Calculated properties

Formula; Space group; System; Method; Remark; Result; measured
Ca3Al2P4; C2/c; -; r2SCAN+rVV10; -; "density 2.49 g/cm³; energy above competing phases -35 meV/atom; cohesive energy 4.34 eV/atom"; density = 2.474 g/cm³ (monoclinic, 200 K, calculated from X-ray cell)
MoN2 (molybdenum dinitride); P-6m2; (10-12) face; DFT (r2SCAN); may be polar; surface energy 2.5 J/m²; -
Ti2Ni2In; P42/mnm; (112) surface, no spin; DFT (r2SCAN); -; surface energy 1.9 J/m²; -
ZnMnSi2O6; C2/c; -; r2SCAN+U; -; calculated band gap 2.9 eV; -
HoFe4Al8; I4/mmm; -; DFT (r2SCAN); -; bulk modulus 120 GPa; -
Sr3Ta4O12; Im-3m; -; DFT (r2SCAN); -; formation energy -3.2 eV per atom; -
LiGdP4O12 (lithium gadolinium tetraphosphate); C2/c; -; DFT (r2SCAN); -; volume 12 Å³ per atom; -
AlGeO3; P-31m; -; hybrid DFT (HSE06); -; calculated least direct gap 5.04 eV; -